DFT results

Task: estimate the PBEsol result for a neutral vacant nitrogen site (site 6 of 7) in ZrHf7CN7 [P1, triclinic] (32 atoms/cell).
Answer: N(E) within ~0.4 eV of E_F 0.256 states/eV per atom